With DFT-r2SCAN, we obtain for As on B's site next to Si on B's site in cubic BAs (F-43m) (charge -1) (remark: such values missed their lab check, which had only other elements; one k-point can split like atoms by about 0.3 eV) an initial-state B 1s binding-energy shift from the perfect crystal (one atom 5.3 Å from the defect's centre) of -0.44 eV.
Calculations on the S–S complex (S_N–S_N) in c-BN (defect charge of 0) with DFT-r2SCAN (remark: such values missed their lab check, which had only other elements) yield an initial-state B 1s binding-energy shift from the perfect crystal (one atom 5.8 Å from the defect's centre) of -0.49 eV.